PBEsol on rescaled r²SCAN geometries run on titanium trialuminide (space group I4/mmm), I trapped at a vacancy of Al, the lowest of the inequivalent Al sites, I next to 4 Ti and 8 Al (remark: not checked against measurements; the lowest interstitial has a host atom off its site, which may take a high barrier to reach; a lower, broken-up form of the interstitial isn't counted; includes the vacancy's move to another kind of site) finished: Eb of interstitial I to the vacancy (no ZPE, Eb > 0 for attraction) = 5.48 eV, Eb(I–vacancy) for interstitial I (positive = bound, incl. r²SCAN ZPE) = 5.48 eV
DD-PBE0 on HSE06 geometries run on monoclinic hafnium(IV) oxide (space group P21/c), Ba_Hf-F_i complex, charge 0, spin 1/2, about C1 symmetry, nucleus: O with 1 O at 1.45 Å, 2 Hf at 2.09 to 2.77 Å and 1 Ba at 2.70 Å, part of the defect, 4.78 Å from the atom with the most spin (remark: a lower, rearranged state exists) finished: ¹⁷O Fermi contact term = -0.80 MHz, ¹⁷O dipolar hyperfine coupling T (A∥ = a_iso + 2T) = -0.55 MHz, ¹⁷O CQ = -20.1 MHz, Voronoi atomic spin population ρ = 0.003 electrons
RPBE//rev-vdW-DF2 run on H2 adsorbed on Al/Sc-terminated Al3Sc(111) precovered with 8.6 Cl per nm², 1.16 nm² cell (remark: the same calculation in rev-vdW-DF2 missed its lab check on clean surfaces; it binds differently on the clean surface) finished: change in adsorption energy relative to the clean surface (positive = weaker binding) = 0.11 eV
r²SCAN+rVV10 run on rhombohedral dibismuth triselenide, Gd_Bi finished: Q_Bader(Gd), q = 0 = 1.85 e
r²SCAN+rVV10 run on alpha-cristobalite SiO2(101) with mixed OSiMe3/OH termination (2.4 and 2.4 groups/nm², respectively), band of the Si-O stretch of OH bonded to Si (mixed with the motion of the slab's own bonds; 2 modes per cell) at the reacting site before the step O-H* + HfCl4 → O-HfCl3* + HCl, 1.6 nm² cell (remark: such values missed their lab check in r2SCAN+rVV10; one of several forms of this termination) finished: intensity-weighted centroid of the harmonic frequencies = 956 cm^-1, harmonic freq. (deuterated, H → D) = 934 cm^-1
harmonic transition-state theory on RPBE//rev-vdW-DF2 run on Hf(NH)Br3* fragmentation step giving HfBr3* + NH* on a HfN(100) slab with an Hf/N mixed termination (remark: only an estimate, as no saddle converged) finished: log10 kf(200 °C) in s⁻¹ = -13.4, log10 kf(300 °C) in s⁻¹ = -8.9, log10 kf(400 °C) in s⁻¹ = -5.7, log10(k_rev/s⁻¹) at 300 °C, per site at unit coverages = 7.7
rev-vdW-DF2 run on surface step N2H4* + Cl* → NH2NH* + HCl* on an Ir(111) slab carrying 7.8 preadsorbed Cl atoms per nm², 1.03 nm² cell (remark: this method missed its lab check on clean surfaces' barriers; the barrier may be too high, as the path starts above the reactants' lowest state; the layer rearranges into a higher form than its reference, and a lower one may exist; the search may have missed a lower arrangement of the layer) finished: reverse Ea relative to isolated adsorbed products = 0.30 eV
RPBE//rev-vdW-DF2 run on surface reaction NH3(ads) → NH2(ads) + H(ads) on Mo(110) precovered with 2.3 ethylcyclopentadienyl groups per nm², 1.75 nm² cell (remark: any barrier to entering the layer is left out) finished: energy of the activated complex relative to the reactant in the gas phase = 0.81 eV
r2SCAN run on elemental silicon (space group Fd-3m), Ir on Si's site at the Lomer edge dislocation, Burgers vector 1/2⟨110⟩, line along ⟨110⟩, glide plane (001), core structure: 5/7 ring, one defect per 15.4 Å of line (remark: not checked against measurements; the crystal between the cell's cores is strongly sheared) finished: ε(+1/0) − E_VBM in the bulk = 0.45 eV, ε(0/-1) − E_VBM in the bulk = 0.76 eV
r2SCAN run on Ni atom inserted into amorphous ZrSiO4, charge 0, mean over cells' lowest sites (remark: not checked against measurements; a learned potential made the glass) finished: heat of solution relative to bulk Ni = 1.63 eV, solution energy relative to an isolated Ni atom = -2.96 eV
PBEsol ΔSCF on r²SCAN geometries run on m-phase HfO2(010) film between TiN(001) contacts with 7.5 added oxygen atoms per square nanometer, N atom (bonded to 1 C at 1.42 Å and 4 Ti at 2.16 to 2.22 Å; bonded to the added C; in the electrode's outer plane) at C on O's site (1.0 Å outside the electrode's outer plane) in a stack (remark: atoms' shifts narrowly missed their lab check; one small model of the interface; includes a wider rearrangement of the stack; atoms move off their sites) finished: N 1s BE (vs. EF, calibrated to one measured line) = 397.89 eV, N 1s BE shift vs. the mean BE inside the defect-free electrode = 0.60 eV, initial-state (IS) core-level shift ΔEIS of N 1s, with the mean binding energy inside the electrode of the defect-free system taken as zero = 0.41 eV, N 1s final-state shift vs. the mean peak position in the electrode interior in the absence of the defect = 0.19 eV
HSE06 run on H interstitial embedded within the layer of free-standing monolayer GaSe (remark: such sites, shapes and spins missed their lab check) finished: total spin magnetization for charge state +1 = 0.0 μ_B, shortest H–Ga bond length, charge state +1 = 1.70 angstrom, Bader charge of the H atom in charge state +1 = -0.46 e, total spin magnetization for charge state 0 = 1 μ_B, shortest H–Ga bond length, charge state 0 = 1.89 angstrom, Bader charge of the H atom in charge state 0 = -0.39 e
r²SCAN ΔSCF run on amorphous indium-zinc oxide (2:1 In:Zn), O atom (neighbours Zn at 1.98 Å (which has 4 O), In at 2.16 Å (6 O), In at 2.19 Å (6 O), In at 2.30 Å (6 O)), defect-free, quenched sample 6 (remark: not checked against measurements; a learned potential made the glass) finished: O 1s XPS binding energy shift vs. the mean over O atoms in the defect-free film = -0.07 eV
HSE06 run on rutile (titanium(IV) oxide), Os_Ti, charge -1, spin 1/2, about C2h symmetry, nucleus: O with 2 Ti at 1.89 to 1.95 Å and 1 Os at 2.02 Å, 2.02 Å from the atom with the most spin, mean of 2 alike finished: ¹⁷O A-tensor eigenvalue of smallest magnitude = 3.16 MHz, ¹⁷O HFC principal value Aii (second largest in magnitude) = 5.51 MHz, ¹⁷O principal hyperfine coupling constant (largest in magnitude) = -13.3 MHz, core correction A1c to the ¹⁷O Fermi-contact hyperfine coupling = 4.18 MHz
transition-state theory on HSE06-D3(BJ)//r²SCAN+rVV10 run on InSb(110) surface without adsorbates, reaction H2S(g) → SH* + H* (dissociative adsorption; SH goes to the In atom and H to the Sb atom) at two bonded surface atoms (bare In and bare Sb), 1.80 nm² cell (remark: r2SCAN+rVV10 missed its lab check on barriers) finished: decadic logarithm of the rate per available site in 1/s, from the gas phase over the barrier, at 1 Torr and 300 °C = -0.4, decadic logarithm of the rate per available site in 1/s, from the gas phase over the barrier, at 1 Torr and 400 °C = 0.1, decadic logarithm of the rate per available site in 1/s, from the gas phase over the barrier, at 1 Torr and 500 °C = 0.5, log10 of the surface reaction rate constant in s⁻¹, starting from the adsorbed state, at 300 °C = 3.4, log10 of the surface reaction rate constant in s⁻¹, starting from the adsorbed state, at 400 °C = 4.8, log10 of the surface reaction rate constant in s⁻¹, starting from the adsorbed state, at 500 °C = 5.9
r²SCAN on r²SCAN+rVV10 geometries run on Ta in place of Ti at the 180° domain wall on (100) in tetragonal BaTiO3, with a and b clamped to SrTiO3, charge +1, defect at (0.5, 0.5, 0.5) of the non-polar parent's cell, one defect per 65 Å² of wall, wall moving held flat (remark: not checked against measurements; uncorrected for its images' field, which can attract the wall) finished: domain-wall step barrier through the defect, harder direction = 0.235 eV